First-principles data

tetragonal Ru2IrSi3 (P4/mmm, no. 123) / PET-OMat-S (machine-learned potential) / bulk elastic modulus 242 GPa
trigonal CGeSi4 (P3m1, no. 156) / HSE06 hybrid DFT (remark: without LO-TO splitting) / highest-frequency Γ mode without LO–TO splitting 769 cm⁻¹
Mg2Sc4Pd3Zn3 (Imm2) / r2SCAN+SOC / mean density of states in a window of roughly ±0.4 eV centred on EF 0.545 states/eV per atom
rhombohedral Nb5W2 (R-3m, no. 166) / DFT (PBEsol) / V/N 17 A^3/atom
NaGaSe2 (P-3m1) / DFT (PBEsol) / me* 0.37 m_0
rhombohedral HfZrRh2As2 (R3m, no. 160) / LAK / E_form -1.0 eV per atom
orthorhombic Ba2Au2In (Immm, no. 71) / DFT (PBEsol) / mean density of states in a window of roughly ±0.2 eV centred on EF 0.675 states/eV per atom / isotropic shear modulus μ (Hill approximation) 16.54 GPa / Hill-averaged Young's modulus 44.11 GPa / ħω_p (directional average) 3.917 eV / orientationally averaged ρλ figure of merit 16.86 10⁻¹⁶ Ω m² / ν (Hill average) 0.333
Ti2PtPdGa2 (P-6m2), at 8 GPa / r2SCAN meta-GGA / V/N 14 A^3/atom
tetragonal AgIn3Ga2S4Se4 (P-4, no. 81) / r2SCAN meta-GGA / me* 0.18 m_0
monoclinic Cs2NaInI4 (P2/m, no. 10), +2% (001) biaxial strain / DFT (PBEsol) / elastic strain energy 1.451 meV per atom / mean in-plane stress σ∥ (positive = tensile) 0.254 GPa
orthorhombic Ti2CSi (Imm2, no. 44) / DFT (PBEsol) (remark: doubtful: the cells may differ in a second way, such as a distortion that only some of them made, so their differences needn't come from the stated change) / mean density of states in a window of roughly ±0.2 eV centred on EF 0.888 states/eV per atom / average Fermi velocity 2.082 10⁵ m/s / ħω_p (directional average) 3.402 eV / orientationally averaged ρλ figure of merit 10.90 10⁻¹⁶ Ω m²
hexagonal W3N (P6322, no. 182) / MACE-MPA-0 (machine-learned potential) / softest optical mode frequency at q = 0 (negative if unstable) 29.59 cm⁻¹
Lu8Si5C (I-4), on the lattice of Sc8Si5C / DFT (PBEsol) / computed bandgap energy 0.0 eV
CsMgRhCl6 (P312) / evGW0@PBEsol / computed bandgap energy 4.4 eV
tetragonal AgIn5S8 (P-42m, no. 111) / PET-MAD-S 1.6 (machine-learned potential) / E_form -0.7 eV per atom
Ni2GaSi (P63/mmc) / MACE-MPA-0 (machine-learned potential) / bulk elastic modulus 152 GPa